{"formula": "monoclinic InN6Sc2Y3", "sg": "C2/m, #12", "case": "uniaxial strain ε = +3.6% along [010]", "xc": "r²SCAN", "minimum optical phonon frequency ω_min at the Γ point (imaginary modes negative) [cm⁻¹]": -153.3}
{"formula": "orthorhombic InTi2", "sg": "Cmcm, #63", "case": "-2.25% biaxial strain parallel to (001), zero out-of-plane strain", "xc": "r²SCAN", "minimum optical phonon frequency ω_min at the Γ point (imaginary modes negative) [cm⁻¹]": 24.58}
{"formula": "trigonal Ga2MgRh2Zn", "sg": "P-3m1, #164", "xc": "PBEsol", "minimum optical phonon frequency ω_min at the Γ point (imaginary modes negative) [cm⁻¹]": 79.90, "phonon-limited in-plane resistivity ρab at 300 K [μΩ cm]": 17.89, "phonon-limited resistivity along the c axis at 300 K [μΩ cm]": 28.09, "electron-phonon coupling constant λ": 0.603, "electron MFP at 300 K [nm]": 5.249}
{"formula": "monoclinic AsI5Pb4", "sg": "C2/m, #12", "xc": "r²SCAN", "minimum optical phonon frequency ω_min at the Γ point (imaginary modes negative) [cm⁻¹]": 17.93}
{"formula": "Co5As", "sg": "Cmmm", "xc": "r²SCAN", "remark": "doubtful", "minimum optical phonon frequency ω_min at the Γ point (imaginary modes negative) [cm⁻¹]": 104.4}
{"formula": "trigonal S3Se3Sn2Ti", "sg": "P3m1, #156", "xc": "r2SCAN+D3(BJ)", "minimum optical phonon frequency ω_min at the Γ point (imaginary modes negative) [cm⁻¹]": 20.16}
{"formula": "tetragonal Ca2CuSr", "sg": "P4mm, #99", "xc": "PBEsol", "minimum optical phonon frequency ω_min at the Γ point (imaginary modes negative) [cm⁻¹]": 70.16, "phonon-limited in-plane resistivity ρab at 300 K [μΩ cm]": 21.81, "phonon-limited resistivity along the c axis at 300 K [μΩ cm]": 19.25, "electron-phonon coupling constant λ": 0.230, "electron MFP at 300 K [nm]": 10.89}
{"formula": "Cu2Au2Ag", "sg": "C2/c", "xc": "PBEsol", "minimum optical phonon frequency ω_min at the Γ point (imaginary modes negative) [cm⁻¹]": 38.32}
{"formula": "TaHfMoRh", "sg": "P4mm", "xc": "PBEsol", "minimum optical phonon frequency ω_min at the Γ point (imaginary modes negative) [cm⁻¹]": 77.09, "phonon-limited in-plane resistivity ρab at 300 K [μΩ cm]": 15.18, "phonon-limited resistivity along the c axis at 300 K [μΩ cm]": 28.68, "electron-phonon coupling constant λ": 0.218, "electron MFP at 300 K [nm]": 14.03}
{"formula": "orthorhombic NO2TiY", "sg": "I212121, #24", "xc": "PBEsol", "minimum optical phonon frequency ω_min at the Γ point (imaginary modes negative) [cm⁻¹]": 42.00, "average electronic part of the relative permittivity": 8.076, "orientationally averaged refractive index in the long-wavelength limit": 2.842}
{"formula": "rhombohedral GeSc2Se", "sg": "R-3m, #166", "xc": "r²SCAN", "minimum optical phonon frequency ω_min at the Γ point (imaginary modes negative) [cm⁻¹]": 145.6}
{"formula": "rhombohedral Al4P4SZn", "sg": "R3m, #160", "xc": "PBEsol", "minimum optical phonon frequency ω_min at the Γ point (imaginary modes negative) [cm⁻¹]": 60.09}